Computed values

## In₅P₂AsSb₂ [I4̄m2]
PET-MAD-S 1.6 (machine-learned potential) results
lowest optical phonon at the zone centre (negative if imaginary): 36.39 cm⁻¹

## KBaOH [P4/nmm]
DFT-PBEsol results
lowest optical phonon at the zone centre (negative if imaginary): -96.24 cm⁻¹

## Fe₂Rh [Fd3̄m]
PET-OMat-S (machine-learned potential) results
lowest optical phonon at the zone centre (negative if imaginary): 138.0 cm⁻¹

## Sr₂AuN [R3̄m]
PET-OMat-S (machine-learned potential) results
lowest optical phonon at the zone centre (negative if imaginary): 54.68 cm⁻¹

## InAl3PAs3 [Pmm2]
DFT-PBEsol results
lowest optical phonon at the zone centre (negative if imaginary): 56.17 cm⁻¹

## HfNBr [Pmmn]
rev-vdW-DF2 results
lowest optical phonon at the zone centre (negative if imaginary): 56.33 cm⁻¹
mean lattice thermal conductivity at 300 K: 9.778 W/(m K)
mean lattice thermal conductivity at 300 K with a single isotope of each element: 9.890 W/(m K)

## MnFe₂Co₃ [P4/mmm], +1.2% (110) biaxial strain
DFT-r2SCAN results
lowest optical phonon at the zone centre (negative if imaginary): 148.9 cm⁻¹

## Mo₂Co₃Cu [P6̄m2]
MACE-MPA-0 (machine-learned potential) results
lowest optical phonon at the zone centre (negative if imaginary): 61.50 cm⁻¹

## Ga3NAs2 [I-4m2], +1% biaxial strain in the (001) plane
DFT-PBEsol results
lowest optical phonon at the zone centre (negative if imaginary): 65.46 cm⁻¹

## rhombohedral Ba₂BiTaO₆
DFT-r2SCAN results
lowest optical phonon at the zone centre (negative if imaginary): 25.07 cm⁻¹
mean electronic relative permittivity: 5.135
long-wavelength refractive index (mean over directions): 2.266
birefringence (extraordinary less ordinary index): -0.022

## GeZr₄S₃Se₇ [P3m1]
r²SCAN+D3(BJ) results
lowest optical phonon at the zone centre (negative if imaginary): 14.32 cm⁻¹

## SnZrBr₆ [R3̄]
DFT-PBEsol results
lowest optical phonon at the zone centre (negative if imaginary): 37.04 cm⁻¹
mean electronic relative permittivity: 6.209
long-wavelength refractive index (mean over directions): 2.492